According to r2SCAN+rVV10, the (11-20) surface of MgSnCoF6 (P312) (10.6 Å film) has a largest spin moment on one atom of 2.681 μB.

According to r2SCAN+SOC, the V-Rh compound V<sub>15</sub>Rh (Pm-3m) has a density of states within about 0.4 eV of the Fermi level of 1.385 states/eV per atom.

According to DFT (LDA), a P dopant on a C site (P<sub>C</sub>) (site 2 of 3) in C<sub>3</sub>Ge<sub>7</sub>Sn<sub>2</sub> (Cm) (site fraction 1/9) has a density of states within about 0.4 eV of the Fermi level of 0.105 states/eV per atom.

At the DFT (r2SCAN) level, RhPtNi2 (P4mm) (remark: doubtful: it includes the strain energy of another functional's geometry) shows an energy of formation of 0.0 eV per atom.

At the hybrid DFT (HSE06) level, a neutral Mg antisite on the Pt site (Mg<sub>Pt</sub>) (site 3 of 5) in Mg-Pt-Ag compound Mg<sub>3</sub>Pt<sub>12</sub>Ag (P4/mmm) (32-site supercell, all Δμ = 0 relative to the elemental phases) (remark: doubtful: it includes the strain energy of another functional's geometry) shows a defect formation energy of -0.9 eV.

At the DFT (r2SCAN) level, the (100) surface of CaBe2Ge2-type Co<sub>2</sub>P<sub>2</sub>Th (film thickness 4.0 Å) (remark: doubtful: it includes the strain energy of another functional's geometry) shows a surface energy of 1.5 J/m².

At the DFT (LDA) level, the (110) surface of ruthenium palladium arsenide RuPdAs (F-43m) (film thickness 10.1 Å) (remark: doubtful: it includes the strain energy of another functional's geometry) shows a surface energy of 1.8 J/m².

At the hybrid DFT (HSE06) level, a neutral Pt vacancy defect (Vac<sub>Pt</sub>) (site 4 of 5) in Ru-Pt-Pd compound RuPt<sub>12</sub>Pd<sub>3</sub> (P4/mmm) (32-site supercell, all Δμ = 0 relative to the elemental phases) (remark: doubtful: it includes the strain energy of another functional's geometry) shows a defect formation energy of 1.1 eV.

At the DFT (r2SCAN) level, the (010) face of Cd3SSeTe (Cc, no. 9) (slab thickness = 7.5 Å) shows a surface energy of 0.3 J/m².

At the r2SCAN+rVV10+SOC level, a Hf dopant on a Sr site (Hf<sub>Sr</sub>) in strontium cobalt palladium nitride Sr<sub>2</sub>CoPdN (P4/mmm) (site fraction 1/12) shows a density of states within about 0.4 eV of the Fermi level of 0.452 states/eV per atom.

At the DFT (LDA) level, the (100) surface of Sr2MgBi2 (Cmc21) (9.7 Å film) (remark: doubtful: it includes the strain energy of another functional's geometry) shows a surface energy of 0.8 J/m².

According to hybrid DFT (HSE06), the (100) surface of V-Sn compound V<sub>7</sub>Sn (I4/mmm) (film thickness 10.6 Å) has a theoretical band gap of 0.0 eV.

At the PET-MAD-S 1.6 (machine-learned potential) level, the Ca-Rh-Al compound CaRh<sub>2</sub>Al<sub>2</sub> (P4/nmm) shows an elastic constant C44 of 30.19 GPa, a Poisson's ratio (Hill average) of 0.344, a longitudinal speed of sound in a polycrystal of 5.170 km/s, a transverse speed of sound in a polycrystal of 2.520 km/s and an elastic Debye temperature of 321.0 K.

At the DFT (r2SCAN) level, Ag substituting for Pt in RuPt2Al4 (R-3m) (1 in 8) shows a substitution energy of 2.4 eV.

According to r2SCAN+SOC, a neutral Al vacancy defect (Vac<sub>Al</sub>) (site 4 of 5) in Ca-Ag-Al compound Ca<sub>2</sub>AgAl<sub>7</sub> (P4mm) (periodic cell with 40 atoms) has a density of states within about 0.4 eV of the Fermi level of 0.277 states/eV per atom.

According to HSE12s, Sc6RuBi2 (P-62m) has a density of states within about 0.4 eV of the Fermi level of 0.751 states/eV per atom.

At the DFT (r2SCAN) level, the Y-Cu-Al compound YCu<sub>3</sub>Al<sub>2</sub> (Cmmm) shows a lattice constant a of 5.236 Å, a lattice constant b of 8.755 Å and a lattice constant c of 4.100 Å.

At the DFT (r2SCAN) level, the (10-10) surface of Sc-Rh-In-Sn compound Sc<sub>3</sub>RhIn<sub>3</sub>Sn<sub>2</sub> (P-62m) (film thickness 12.7 Å) shows a work function of 3.8 eV.

At the DFT (r2SCAN) level, the (11-20) surface of YRh2PdGa4 (R-3m) (6.3 Å film) shows a surface energy of 1.4 J/m².

According to DFT (r2SCAN), the Au-Ag-In compound Au<sub>3</sub>Ag<sub>2</sub>In<sub>2</sub> (P-1) (remark: doubtful) has a density of states within about 0.2 eV of the Fermi level of 0.307 states/eV per atom.

According to DD-PBE0, a neutral Ge vacancy defect (Vac<sub>Ge</sub>) (site 1 of 2) in Ge<sub>2</sub>HfO<sub>8</sub>Ti (Cm) (periodic cell with 36 atoms) has a theoretical widest gap near the Fermi level of 2.842 eV, a theoretical gap between filled and empty levels of 2.842 eV, a net spin moment of the cell of 4 μB and a largest spin moment on one atom of 1.490 μB.

At the r2SCAN+D3(BJ) level, a P dopant on a S site (P<sub>S</sub>) (site 1 of 3) in MoSTe (P3m1) (site fraction 1/12) shows a lattice constant a of 3.356 Å, a lattice constant c of 19.64 Å, a mean distance from the doped site to its 3 nearest neighbours of 2.447 Å and a change in volume per atom of -0.774 %.

According to r2SCAN+D3(BJ), the lithium hafnium chloride Li<sub>2</sub>HfCl<sub>6</sub> (R-3) has an energy of formation of -2.2 eV per atom.

According to hybrid DFT (HSE06), a neutral Zr vacancy (3-fold site) in Hf2Zr3N4 (P-3m1) (36-atom cell, from the pure elements) (remark: doubtful: it includes the strain energy of another functional's geometry) has a defect formation energy of 3.8 eV.